crystal  space group  method  result
Ag3Sn4Te8  #12  r2SCAN+rVV10  mean Bader charge on silver atoms 0.21 e; mean Bader charge on tin atoms 0.76 e; mean Bader charge on tellurium atoms -0.46 e
IrO6ScSr3  #167  DFT (r2SCAN)  mean Bader charge on strontium atoms 1.58 e; mean Bader charge on scandium atoms 1.99 e; mean Bader charge on iridium atoms 1.25 e; mean Bader charge on oxygen atoms -1.33 e
Co6GeZn5  #10  DFT (r2SCAN)  mean Bader charge on cobalt atoms -0.04 e; mean Bader charge on zinc atoms 0.10 e; mean Bader charge on germanium atoms -0.25 e
CLa2Ru2Si2  #12  DFT (r2SCAN)  mean Bader charge on lanthanum atoms 1.54 e; mean Bader charge on ruthenium atoms -0.74 e; mean Bader charge on silicon atoms -0.24 e; mean Bader charge on carbon atoms -1.13 e
B2Hf2NbRu5  #127  DFT (r2SCAN)  mean Bader charge on hafnium atoms 1.74 e; mean Bader charge on niobium atoms 1.22 e; mean Bader charge on ruthenium atoms -0.80 e; mean Bader charge on boron atoms -0.35 e
La3Zn2Si3  Cmcm  DFT (r2SCAN)  mean Bader charge on lanthanum atoms 1.37 e; mean Bader charge on zinc atoms -0.46 e; mean Bader charge on silicon atoms -1.06 e
Y2Pt9Al  Cmmm  DFT (r2SCAN)  mean Bader charge on yttrium atoms 1.95 e; mean Bader charge on platinum atoms -0.67 e; mean Bader charge on aluminum atoms 2.12 e
C16H13ClN2O3  #9  r2SCAN+rVV10  mean Bader charge on carbon atoms 0.19 e; mean Bader charge on hydrogen atoms 0.19 e; mean Bader charge on oxygen atoms -1.22 e; mean Bader charge on nitrogen atoms -0.84 e; mean Bader charge on chlorine atoms -0.26 e
O6RhSrTe  #149  DFT (r2SCAN)  mean Bader charge on strontium atoms 1.72 e; mean Bader charge on rhodium atoms 1.66 e; mean Bader charge on tellurium atoms 3.35 e; mean Bader charge on oxygen atoms -1.12 e
Ca3SeO6  R-3  DFT (r2SCAN)  mean Bader charge on calcium atoms 1.59 e; mean Bader charge on selenium atoms 2.89 e; mean Bader charge on oxygen atoms -1.28 e
HgI6In2K2  #2  r2SCAN+rVV10  mean Bader charge on potassium atoms 0.85 e; mean Bader charge on mercury atoms -0.05 e; mean Bader charge on indium atoms 0.91 e; mean Bader charge on iodine atoms -0.58 e
La5SrTe6  #12  r2SCAN+rVV10  mean Bader charge on strontium atoms 1.40 e; mean Bader charge on lanthanum atoms 1.51 e; mean Bader charge on tellurium atoms -1.49 e